- WHfSe4 (space group P3m1): DFT-PBE (remark: doubtful: it includes the strain energy of another functional's geometry) formation energy per atom -0.78 eV/atom